Calculated properties

AgCl (P63/mmc) was studied in MACE-MPA-0+D3(BJ) (machine-learned potential), where its ΔHf equals -0.5 eV atom⁻¹. Measurements on AgCl (chlorargyrite, Fm-3m) find a formation enthalpy of -127.1 kJ/mol (298.15 K).